perovskite LuGaO3 (Pnma), (100)-oriented surface, t_film = 11.0 Å / hybrid DFT (HSE06) / calculated Eg: 4.18 eV
Sc4SiPS2 (I-4m2), (100)-oriented surface, t_film = 10.5 Å / hybrid DFT (HSE06) (remark: doubtful) / density of states N(E) averaged over approximately EF ± 0.2 eV: 0.214 states/eV per atom
NbFeIrAl (F-43m), (110)-oriented surface, t_film = 8.6 Å / r2SCAN+rVV10 / magnetization M: 0.36 μB/atom
ordered In0.25Al0.75As (P1) / hybrid DFT (HSE06) / atomic volume: 24.2 Å3/atom
ThNiSi (I41md), (110)-oriented surface, t_film = 4.3 Å / r2SCAN+rVV10 / VBM depth below vacuum: 3.27 eV
TiMo4S8Se2 (Cm), sheet, 1 layer / r2SCAN+D3(BJ) (remark: doubtful) / electron affinity χ: 5.78 eV
Sr4Ir2O9 (P-3m1) / DFT (r2SCAN) / magnetization M: 0.27 μB/atom
BaSrIn2Al2Te8 (P422) / PET-MAD-S 1.6+D3(BJ) (machine-learned potential) / bulk modulus B0: 25 GPa
Rb3NiO2 (P42/mnm), (100)-oriented surface, t_film = 6.2 Å / DFT-PBEsol (remark: doubtful) / magnetization M: 0.18 μB/atom
Cu2Ge3O8 (C2/m) / mBEEF (remark: not the ground state; doubtful) / mh* (harmonic average over directions): 1.916 m0
cryolite-type Na3VF6, substitutional Hg on the Na site (7-fold site), 8.33% Hg substitution / DFT-PBEsol (remark: doubtful) / calculated width of the largest electronic gap close to EF: 1.321 eV
Zr4AlC3 (P63/mmc), neutral C self-interstitial, 48-site supercell, all Δμ = 0 relative to the elemental phases / hybrid DFT (HSE06) (remark: doubtful: it includes the strain energy of another functional's geometry) / formation enthalpy: 0.62 eV